Computed values

crystal & space group & system & theory & remark & result \\
\hline
ordered In₀.₁₂₅Al₀.₈₇₅N & #8 & interstitial P, alloy with ordered site occupancies & r2SCAN with HSE06 band edges & a lower state may be missing & zero-phonon line (ZPL) for hole capture at q = 0 2.27 eV; relaxation energy for hole capture in charge state 0 0.70 eV; average phonon energy ⟨ħω⟩ for hole trapping at a defect of charge 0 75 meV; lower bound on the Huang–Rhys factor S for hole capture in charge state 0 9.3; classical activation energy for non-radiative capture of a hole by the defect with charge 0 0.89 eV; PL FWHM (300 K, hole capture, initial charge 0) 0.57 eV \\
trigonal YOF & - & interstitial Mo & r2SCAN with HSE06 band edges & a lower state may be missing & zero-phonon line (ZPL) for hole capture at q = +1 4.01 eV; relaxation energy for hole capture in charge state +1 1.23 eV; average phonon energy ⟨ħω⟩ for hole trapping at a defect of charge +1 48 meV; lower bound on the Huang–Rhys factor S for hole capture in charge state +1 25.5; classical activation energy for non-radiative capture of a hole by the defect with charge +1 1.56 eV; PL FWHM (300 K, hole capture, initial charge +1) 0.67 eV \\
baddeleyite (ZrO₂) & - & Re atom occupying a Zr lattice site & HSE06 & - & zero-phonon line (ZPL) for hole capture at q = 0 2.98 eV; relaxation energy for hole capture in charge state 0 1.37 eV; average phonon energy ⟨ħω⟩ for hole trapping at a defect of charge 0 59 meV; lower bound on the Huang–Rhys factor S for hole capture in charge state 0 23.5; classical activation energy for non-radiative capture of a hole by the defect with charge 0 0.47 eV; PL peak position for radiative hole capture by the 0 charge state 1.61 eV \\
CuAu-ordered Ga₀.₅Al₀.₅As & #115 & Cu atom occupying a Ga lattice site, alloy with ordered site occupancies & HSE06 & may be too deep; this method missed its lab check on levels & E_ZPL (electron capture, initial charge -1) 1.07 eV; relaxation energy E_rel (electron capture, initial charge -1) 0.13 eV; average vibrational quantum for electron capture by a centre of charge -1 32 meV; HR factor S, lower limit (e⁻ capture, charge state -1) 4.2; classical barrier for electron capture by multiphonon emission at a center of charge -1 1.63 eV; photoluminescence peak energy for radiative recombination of a conduction-band electron with the defect in charge state -1 0.93 eV \\
α-As2Te3 & C2/m & W on As's site, on the 4i site with 6 Te neighbours at a mean 2.87 Å & r2SCAN+rVV10 with HSE06 band edges & a charge may not be stable; this method missed its lab check on levels & E_ZPL (electron capture, initial charge +2) 0.58 eV; relaxation energy E_rel (electron capture, initial charge +2) 0.11 eV; average vibrational quantum for electron capture by a centre of charge +2 13 meV; HR factor S, lower limit (e⁻ capture, charge state +2) 8.4; classical barrier for electron capture by multiphonon emission at a center of charge +2 0.48 eV; luminescence band width at 300 K for capture of an electron by the defect with charge +2 0.18 eV \\
ScAl7N8 & Cm & Ru on Al's site, an ordered alloy, on the 2a site with 4 N neighbours at a mean 1.91 Å & DD-RSH-CAM & - & zero-phonon line (ZPL) for hole capture at q = 0 3.02 eV; relaxation energy for hole capture in charge state 0 0.85 eV; average phonon energy ⟨ħω⟩ for hole trapping at a defect of charge 0 79 meV; lower bound on the Huang–Rhys factor S for hole capture in charge state 0 10.8; classical activation energy for non-radiative capture of a hole by the defect with charge 0 1.38 eV; PL peak position for radiative hole capture by the 0 charge state 2.17 eV \\
cubic TiSrO₃ & - & Y atom occupying a Sr lattice site & DD-RSH-CAM & this method missed its lab check on levels & zero-phonon line (ZPL) for hole capture at q = 0 3.98 eV; relaxation energy for hole capture in charge state 0 0.80 eV; average phonon energy ⟨ħω⟩ for hole trapping at a defect of charge 0 90 meV; lower bound on the Huang–Rhys factor S for hole capture in charge state 0 8.9; classical activation energy for non-radiative capture of a hole by the defect with charge 0 3.15 eV; PL peak position for radiative hole capture by the 0 charge state 3.18 eV \\
bixbyite In₂O₃ & - & interstitial P & r2SCAN with HSE06 band edges & a lower state may be missing; an unsure finite-size correction & zero-phonon line (ZPL) for hole capture at q = +3 1.94 eV; relaxation energy for hole capture in charge state +3 2.16 eV; average phonon energy ⟨ħω⟩ for hole trapping at a defect of charge +3 39 meV; lower bound on the Huang–Rhys factor S for hole capture in charge state +3 55.1; classical activation energy for non-radiative capture of a hole by the defect with charge +3 0.01 eV \\
2H-MoS₂ & - & Mn atom occupying a Mo lattice site & r2SCAN+rVV10 with HSE06 band edges & this method missed its lab check on levels & zero-phonon line (ZPL) for hole capture at q = -1 0.85 eV; relaxation energy for hole capture in charge state -1 0.08 eV; PL FWHM (300 K, hole capture, initial charge -1) 0.15 eV \\
ordered Ge₀.₂₅Si₀.₇₅ & #115 & N atom occupying a Ge lattice site, alloy with ordered site occupancies & r2SCAN with HSE06 band edges & this method missed its lab check on levels & E_ZPL (electron capture, initial charge +1) 0.69 eV; relaxation energy E_rel (electron capture, initial charge +1) 0.45 eV; average vibrational quantum for electron capture by a centre of charge +1 14 meV; HR factor S, lower limit (e⁻ capture, charge state +1) 32.8; classical barrier for electron capture by multiphonon emission at a center of charge +1 0.03 eV \\
rutile TiO₂ & - & interstitial Mo & DD-RSH-CAM & a lower state may be missing; the guest may have taken a host atom's site; an unsure finite-size correction; this method missed its lab check on levels & zero-phonon line (ZPL) for hole capture at q = +5 2.50 eV; relaxation energy for hole capture in charge state +5 0.92 eV; average phonon energy ⟨ħω⟩ for hole trapping at a defect of charge +5 73 meV; classical activation energy for non-radiative capture of a hole by the defect with charge +5 0.68 eV; PL peak position for radiative hole capture by the +5 charge state 1.58 eV; PL FWHM (300 K, hole capture, initial charge +5) 0.65 eV \\
diamond cubic Si & - & substitutional Y dopant & DD-RSH-CAM & not converged with the cell's size; a charge may not be stable; this method missed its lab check on levels & E_ZPL (electron capture, initial charge 0) 0.56 eV; relaxation energy E_rel (electron capture, initial charge 0) 0.24 eV; average vibrational quantum for electron capture by a centre of charge 0 24 meV; HR factor S, lower limit (e⁻ capture, charge state 0) 10.0; classical barrier for electron capture by multiphonon emission at a center of charge 0 0.11 eV; photoluminescence peak energy for radiative recombination of a conduction-band electron with the defect in charge state 0 0.32 eV \\
zinc-blende CdS & - & Cr atom occupying a Cd lattice site & DD-RSH-CAM & this method missed its lab check on levels & E_ZPL (electron capture, initial charge +1) 1.88 eV; relaxation energy E_rel (electron capture, initial charge +1) 0.60 eV; average vibrational quantum for electron capture by a centre of charge +1 34 meV; HR factor S, lower limit (e⁻ capture, charge state +1) 17.4; classical barrier for electron capture by multiphonon emission at a center of charge +1 0.68 eV; photoluminescence peak energy for radiative recombination of a conduction-band electron with the defect in charge state +1 1.28 eV \\
GaInZnO₄ & #160 & Cr atom occupying a Zn lattice site & r2SCAN with HSE06 band edges & this method missed its lab check on levels & zero-phonon line (ZPL) for hole capture at q = +1 2.26 eV; relaxation energy for hole capture in charge state +1 1.10 eV; average phonon energy ⟨ħω⟩ for hole trapping at a defect of charge +1 63 meV; lower bound on the Huang–Rhys factor S for hole capture in charge state +1 17.5; classical activation energy for non-radiative capture of a hole by the defect with charge +1 0.30 eV; PL FWHM (300 K, hole capture, initial charge +1) 0.68 eV \\
alpha-Si₃N₄ & - & Re atom occupying a Si lattice site, Wyckoff position 6c, coordinated by 4 N at an average distance of 1.74 Å & r2SCAN with HSE06 band edges & - & E_ZPL (electron capture, initial charge +1) 3.52 eV; relaxation energy E_rel (electron capture, initial charge +1) 0.59 eV; average vibrational quantum for electron capture by a centre of charge +1 98 meV; HR factor S, lower limit (e⁻ capture, charge state +1) 6.1; classical barrier for electron capture by multiphonon emission at a center of charge +1 3.62 eV; luminescence band width at 300 K for capture of an electron by the defect with charge +1 0.58 eV \\
monoclinic HfO₂ & #14 & Ag atom occupying a Hf lattice site & r2SCAN with HSE06 band edges & - & zero-phonon line (ZPL) for hole capture at q = -3 3.04 eV; relaxation energy for hole capture in charge state -3 0.92 eV; average phonon energy ⟨ħω⟩ for hole trapping at a defect of charge -3 53 meV; classical activation energy for non-radiative capture of a hole by the defect with charge -3 1.21 eV; PL FWHM (300 K, hole capture, initial charge -3) 0.59 eV \\